DFT results

* adlayer of atomic Si on Si-terminated hexagonal MoSi2(10-11), 1.07 nm² cell: rev-vdW-DF2 (remark: lies above a mixture of thinner and denser layers in rev-vdW-DF2) Φ(θ = 13.1 nm⁻²) 4.64 eV, mean atoms-in-molecules (Bader) net charge per adsorbate at 13.1 per square nanometre 0.04 e
* adlayer of iPr-amd on Co/Si-terminated CoSi(100), 1.56 nm² cell, iPr-amd: N,N'-diisopropylacetamidinate: rev-vdW-DF2 (remark: a forced packing, past saturation) Φ(θ = 2.6 nm⁻²) 2.64 eV, mean atoms-in-molecules (Bader) net charge per adsorbate at 2.6 per square nanometre -0.76 e
* Cl-covered NiSi(111) surface with Ni/Si termination (atomic Cl adlayer), 1.16 nm² cell: rev-vdW-DF2 Φ(θ = 6.9 nm⁻²) 5.57 eV, mean atoms-in-molecules (Bader) net charge per adsorbate at 6.9 per square nanometre -0.68 e, Φ(θ = 8.6 nm⁻²) 5.62 eV, mean atoms-in-molecules (Bader) net charge per adsorbate at 8.6 per square nanometre -0.67 e, Φ(θ = 10.4 nm⁻²) 5.72 eV, mean atoms-in-molecules (Bader) net charge per adsorbate at 10.4 per square nanometre -0.67 e
* initially bare Ru(0001), after adsorbing 15.9 H per nm², 0.76 nm² cell: rev-vdW-DF2//r2SCAN+rVV10 (remark: r2SCAN+rVV10 missed its lab check on level shifts) electronic work function 5.19 eV, work function shift with respect to the unmodified surface -0.04 eV
* Co in P63/mmc, free-standing 1.27 nm diameter [2-1-10] nanowire, 30 atoms per repeat: r2SCAN on rescaled PBEsol geometries (remark: this method missed its lab check on elements' work functions) electron work function 4.59 eV
* F adsorbed on clean Al(111), coverage 3.6 nm⁻², 0.83 nm² cell: r2SCAN+rVV10 (remark: a rebuilt layer, which a real surface needn't reach; this method missed its lab check on level shifts) electronic work function 4.92 eV, work function shift with respect to the unmodified surface 0.73 eV
* an adlayer of CH3CH(CH2)CH3 on Al-terminated θ-CuAl2(001), 1.46 nm² cell: rev-vdW-DF2 (remark: the surface itself rearranges; at best metastable in rev-vdW-DF2; may be far too high, as forms that rebuild the surface were set aside) Φ(θ = 6.2 nm⁻²) 3.89 eV, mean atoms-in-molecules (Bader) net charge per adsorbate at 6.2 per square nanometre -0.72 e
* an adlayer of SiH3 on Ru/Si-terminated CsCl-type RuSi(110), 0.97 nm² cell: rev-vdW-DF2 Φ(θ = 4.1 nm⁻²) 4.99 eV, mean atoms-in-molecules (Bader) net charge per adsorbate at 4.1 per square nanometre 0.10 e, Φ(θ = 5.1 nm⁻²) 5.02 eV, mean atoms-in-molecules (Bader) net charge per adsorbate at 5.1 per square nanometre 0.12 e, Φ(θ = 6.2 nm⁻²) 5.03 eV, mean atoms-in-molecules (Bader) net charge per adsorbate at 6.2 per square nanometre 0.14 e
* NH adlayer on the Si-terminated C49-TiSi₂(021) surface (a < c < b), 1.36 nm² cell: rev-vdW-DF2 (remark: the surface itself rearranges; lies above a mixture of thinner and denser layers in rev-vdW-DF2) Φ(θ = 9.6 nm⁻²) 3.37 eV, mean atoms-in-molecules (Bader) net charge per adsorbate at 9.6 per square nanometre -1.41 e, Φ(θ = 11.1 nm⁻²) 3.17 eV, mean atoms-in-molecules (Bader) net charge per adsorbate at 11.1 per square nanometre -1.43 e
* cubic Ag in Fm3̄m, free-standing (111) nanofilm (thickness 4.03 nm), 17 atomic layers: r²SCAN (remark: this method missed its lab check on elements' work functions) electron work function 4.36 eV
* pseudomorphic V on Rh(110), 3 monolayers: r2SCAN+rVV10 (remark: the slab's magnetism may be an artefact) work function, φ 3.98 eV, min. distance, first deposited layer to substrate rhodium atoms 2.48 angstrom, Bader atomic charge averaged over the first layer 0.72 e, magnitude of the Hirshfeld spin moment per top-layer atom 1.84 μB, surface-layer d-band centre with respect to the Fermi level 0.80 eV
* Cl adsorbed on clean Cu(110), coverage 16.7 nm⁻², 0.72 nm² cell: rev-vdW-DF2//r2SCAN+rVV10 (remark: a rebuilt layer, which a real surface needn't reach; r2SCAN+rVV10 missed its lab check on level shifts) electronic work function 5.76 eV, work function shift with respect to the unmodified surface 1.03 eV